First-principles data

A Zn atom (bonded to 4 O; to 5 O without the defect; 3.40 Å from the defect) at an O vacancy (charge +2; the missing O was bonded to 1 In, 1 Ga and 2 Zn; nearest metals Zn at 1.6 Å, In at 2.3 Å, Zn at 2.3 Å, Ga at 2.7 Å and In at 3.4 Å) in amorphous phase of InGaZnO4 (270 K/ps quench) was studied in r2SCAN meta-GGA (remark: not checked against measurements; a learned potential made the glass; without the cell's charged background, about 0.2 eV higher per unit of positive charge; with the core hole its sign may differ), where its initial-state Zn 1s core-level binding energy shift relative to the Zn average in the defect-free film equals 0.21 eV and its initial-state contribution to the Zn 1s binding energy shift, referenced to the same atom with no defect present equals 0.57 eV.